Simulation summary

hybrid DFT (HSE06) gives orthorhombic PbFe2HfO6 in Amm2 (remark: not the ground state) a ΔH_f of -2.01 eV/atom.
SevenNet-0 (machine-learned potential) gives cubic ScHfIrCu in F-43m an atomic volume of 17.2 A^3/atom.
DFT (PBEsol) gives a neutral Y-site vacancy in tetragonal Y2CoNiB2N2 in P-4m2 (periodic cell with 32 atoms) a mean density of states in a window of roughly ±0.4 eV centred on E_F of 0.234 states/eV per atom.
DFT (r2SCAN) predicts that a neutral Ba-site vacancy (3-fold site) in rhombohedral Ba4N2HBr in R-3m (periodic cell with 32 atoms) has a total spin moment per cell of 2 μ_B and a maximum local spin moment of 0.628 μ_B.
optPBE-vdW predicts that a neutral In-on-Sc antisite in trigonal Sc2InAl3N6 in P-3m1 (periodic cell with 48 atoms) has a theoretical largest eigenvalue gap in the neighborhood of the Fermi level of 1.493 eV and a theoretical energy separation between the highest filled and lowest empty states of 1.493 eV.
MS-B86bl predicts that a neutral Rh-site vacancy (5-fold site) in tetragonal La2Rh3ZnP4 in P-4m2 (30-atom cell, μ_i = μ_i(pure element)) (remark: doubtful: it includes the strain energy of another functional's geometry) has a formation enthalpy of 2.14 eV.
MACE-MPA-0 (machine-learned potential) predicts that trigonal NaLiNiO2 in P3m1 has an atomic volume of 11.1 A^3/atom.
DFT (LDA) predicts that a two-dimensional crystal of orthorhombic NbMoS4 in Pmmn (1-layer slab) has a mean density of states in a window of roughly ±0.2 eV centred on E_F of 0.509 states/eV per atom.